Computed values

rVV10 predicts that trigonal HfPtSe6Ta (space group P3m1, no. 156) has a formation energy of -0.76 eV per atom.
DFT-LDA gives tetragonal HgNa2Se2 (space group I4/mmm, no. 139) a formation energy of -0.68 eV per atom.
SCAN+rVV10 gives HfGe4SiN8 (space group R3m) a formation energy of -0.48 eV per atom.
r2SCAN meta-GGA gives tetragonal HgPb3S4 (space group P4/mmm, no. 123) a formation energy of -0.51 eV per atom.
DFT (PBEsol) predicts that Nb4Ni4Si3Ge (space group I4mm) has a formation energy of -0.70 eV per atom.
r2SCAN meta-GGA predicts that cubic AlAuHf (space group F-43m, no. 216) has a formation energy of -0.60 eV per atom.
DFT-LDA gives hexagonal ordered In0.25Al0.75Te (space group P63mc, no. 186) (remark: doubtful: it includes the strain energy of another functional's geometry) a formation energy of -0.30 eV per atom.
DFT (PBEsol) gives CsAuZnTeSe (space group C2/m) a formation energy of -0.62 eV per atom.
DFT (PBEsol) gives hexagonal MoN6Ta5 (space group P-62m, no. 189) a formation energy of -1.20 eV per atom.
r2SCAN+rVV10 predicts that Mg2HgZnTe3S (space group Cm) (remark: doubtful: it includes the strain energy of another functional's geometry) has a formation energy of -0.77 eV per atom.
PET-MAD-S 1.6 (machine-learned potential) predicts that hexagonal ordered Nb2BSn0.5Ge0.5 (space group P-6m2, no. 187) has a formation energy of -0.56 eV per atom.
HSE06 hybrid DFT predicts that MgIrCuGa (space group F-43m) has a formation energy of -0.36 eV per atom.